Calculated properties

crystal & space group & method & crystallographic density D_x [g/cm³] & decomposition energy ΔE_d (compound minus competing phases) [meV atom⁻¹] & D(E_F) [per eV per atom] \\
\hline
ZrGe & Pm-3m & DFT (r2SCAN) & 7.13 & 476 & 1.35 \\